{"compound": "β-Si3N4 (10-10) with surface densities of 4.5 nm⁻² for NH2 and 4.5 nm⁻² for NH", "system": "surface Si atom (bonded to 3 N, and to O of the adsorbate; 1.8 Å below the adsorbate-free surface's top heavy atom) beside reacted O3 (split into H2NO (with NH2 from the slab, with no bond to the surface) and O2 (on Si)), adsorption density 0.76 nm⁻²", "method": "HSE06 ΔSCF on r2SCAN+rVV10 geometries", "remark": "its lab check passed, but had no case like this; other products may be lower", "core-level Si 2p3/2 binding energy (from the vacuum level of the adsorbate-free surface, calibrated to one measured line) [eV]": 105.89, "core-level Si 2p3/2 binding-energy shift (relative to the substrate's own line) [eV]": 0.29}
{"compound": "clean InP(110)", "system": "Si atom (in Cl5Si2; bonded to 2 Cl and Si, and to P of the surface) of reacted Si2Cl6 (split into Cl5Si2 (on P) and Cl (on In)), adsorption density 0.68 nm⁻²", "method": "r2SCAN ΔSCF on r2SCAN+rVV10 geometries", "remark": "its lab check passed, but had no case like this; other products may be lower", "core-level Si 2p3/2 binding energy (from the vacuum level of the adsorbate-free surface, calibrated to one measured line) [eV]": 107.07}
{"compound": "bare Si(111) reconstructed 2×2 with adatoms and rest atoms", "system": "surface Si atom (bonded to 5 Si; 1.1 Å below the adsorbate-free surface's top heavy atom) beside reacted AlMe3 (split into C2H6Al (on Si) and CH3 (on Si)), adsorption density 0.65 nm⁻²", "method": "PBEsol ΔSCF on r2SCAN+rVV10 geometries", "remark": "its lab check passed, but had no case like this; the real surface's full reconstruction is left out; other products may be lower", "core-level Si 2p3/2 binding energy (from the vacuum level of the adsorbate-free surface, calibrated to one measured line) [eV]": 104.72, "core-level Si 2p3/2 binding-energy shift (relative to the substrate's own line) [eV]": 0.49}
{"compound": "bare cubic TaN(100), distorted", "system": "Si atom (bonded to 4 O, and to N of the surface) of intact adsorbed Si(OEt)4, coverage 0.65 per nm²", "method": "RPBE ΔSCF on r2SCAN+rVV10 geometries", "remark": "its lab check passed, but had no case like this; the thin slab distorts; the surface is metastable, as it has a lower form; the slab is probably too thin, so it may be 0.4 eV off; the hole is probably overscreened in this small cell", "core-level Si 2p3/2 binding energy (from the Fermi level, calibrated to one measured line) [eV]": 103.02}
{"compound": "bare Mo(110) slab", "system": "Si atom (in C8H21N2Si; bonded to H and 2 N, and to 4 Mo of the surface) of reacted SiH2(NHtBu)2 (split into C8H21N2Si (on Mo) and H (on Mo)), adsorption density 0.65 nm⁻²", "method": "PBEsol ΔSCF on r2SCAN+rVV10 geometries", "remark": "its lab check passed, but had no case like this; other products may be lower", "core-level Si 2p3/2 binding energy (from the Fermi level, calibrated to one measured line) [eV]": 100.24}
{"compound": "amorphous SiO2 with 4.1 OH per nm²", "system": "Si atom (in CH5OSi; bonded to H, O and C, and to O of the surface) of the adsorbed product of the step O-SiHMe(OEt)* + H2O → O-SiHMe(OH)* + EtOH (earlier: SiHMe(OEt)2 binds at O-H and loses OEt as EtOH), coverage 0.69 per nm²", "method": "PBEsol ΔSCF on r2SCAN+rVV10 geometries", "remark": "its lab check passed, but had no case like this; one small patch, and a learned potential made the glass; the surface is metastable, as it has a lower form; the product may have lower forms", "core-level Si 2p3/2 binding energy (from the vacuum level of the adsorbate-free surface, calibrated to one measured line) [eV]": 107.56, "core-level Si 2p3/2 binding-energy shift (relative to the substrate's own line) [eV]": -1.03}
{"compound": "clean 4H-SiC (11-20)", "system": "Si atom (bonded to 3 C and N) of intact adsorbed SiMe3(NMe2), adsorption density 0.93 nm⁻²", "method": "r2SCAN ΔSCF on r2SCAN+rVV10 geometries", "remark": "its lab check passed, but had no case like this; at best metastable, as a reacted form is lower", "core-level Si 2p3/2 binding energy (from the vacuum level of the adsorbate-free surface, calibrated to one measured line) [eV]": 106.79, "core-level Si 2p3/2 binding-energy shift (relative to the substrate's own line) [eV]": 1.25, "initial-state part of the Si 2p3/2 shift (relative to the substrate's own line) [eV]": 0.33, "final-state (screening) part of the Si 2p3/2 shift (relative to the substrate's own line) [eV]": 0.92}
{"compound": "hydroxylated α-Al2O3(0001), with 15.3 bridging OH per nm²", "system": "Si atom (in a molecule with no bond to the surface; bonded to 2 H and 2 N) of intact adsorbed SiH2(NHtBu)2, coverage 0.73 per nm²", "method": "r2SCAN ΔSCF on r2SCAN+rVV10 geometries", "remark": "its lab check passed, but had no case like this", "core-level Si 2p3/2 binding energy (from the vacuum level of the adsorbate-free surface, calibrated to one measured line) [eV]": 105.53}
{"compound": "Pt(111), with a quarter layer of O in fcc hollows (2×2)", "system": "Si atom (in C3H9Si; bonded to 3 C, and to O of the surface) of reacted SiMe3Cl (split into C3H9Si (on O) and Cl (on Pt)), coverage 0.94 per nm²", "method": "RPBE ΔSCF on r2SCAN+rVV10 geometries", "remark": "its lab check passed, but had no case like this; other products may be lower", "core-level Si 2p3/2 binding energy (from the Fermi level, calibrated to one measured line) [eV]": 100.06}
{"compound": "bare C54-TiSi2(001)", "system": "surface Si atom (bonded to 2 Si and 4 Ti, and to C of the adsorbate; 0.1 Å below the adsorbate-free surface's top heavy atom) beside intact adsorbed CH2, coverage 0.64 per nm²", "method": "r2SCAN ΔSCF on r2SCAN+rVV10 geometries", "remark": "its lab check passed, but had no case like this; the thin slab distorts; the surface is metastable, as it has a lower form", "core-level Si 2p3/2 binding energy (from the Fermi level, calibrated to one measured line) [eV]": 99.43, "core-level Si 2p3/2 binding-energy shift (relative to the substrate's own line) [eV]": 0.45, "initial-state part of the Si 2p3/2 shift (relative to the substrate's own line) [eV]": 0.44, "final-state (screening) part of the Si 2p3/2 shift (relative to the substrate's own line) [eV]": 0.01}
{"compound": "hydroxylated (-111) surface of monoclinic HfO2 with 2.3 terminal and 2.3 bridging OH groups per nm²", "system": "Si atom (bonded to C and 3 Cl, and to O of the surface) of intact adsorbed SiMeCl3, adsorption density 0.76 nm⁻²", "method": "HSE06 ΔSCF on r2SCAN+rVV10 geometries", "remark": "its lab check passed, but had no case like this; at best metastable, as a reacted form is lower", "core-level Si 2p3/2 binding energy (from the vacuum level of the adsorbate-free surface, calibrated to one measured line) [eV]": 108.26}
{"compound": "pristine hexagonal La2O3(0001)", "system": "Si atom (in H2ISi; bonded to 2 H and I, and to O of the surface) of reacted SiH2I2 (split into H2ISi (on La and O) and I (on La)), adsorption density 0.83 nm⁻²", "method": "PBEsol ΔSCF on r2SCAN+rVV10 geometries", "remark": "its lab check passed, but had no case like this; other products may be lower; a little less sure, as it converged slowly", "core-level Si 2p3/2 binding energy (from the vacuum level of the adsorbate-free surface, calibrated to one measured line) [eV]": 106.23}
{"compound": "bare Cu(111)", "system": "Si atom (bonded to 3 O and C) of intact adsorbed (3-aminopropyl)triethoxysilane, coverage 0.67 per nm²", "method": "RPBE ΔSCF on r2SCAN+rVV10 geometries", "remark": "its lab check passed, but had no case like this; the hole is probably overscreened in this small cell", "core-level Si 2p3/2 binding energy (from the Fermi level, calibrated to one measured line) [eV]": 101.87}
{"compound": "clean MgO(100)", "system": "Si atom (bonded to 4 O, and to O of the surface) of intact adsorbed Si(OEt)4, adsorption density 0.71 nm⁻²", "method": "r2SCAN ΔSCF on r2SCAN+rVV10 geometries", "remark": "its lab check passed, but had no case like this", "core-level Si 2p3/2 binding energy (from the vacuum level of the adsorbate-free surface, calibrated to one measured line) [eV]": 107.12}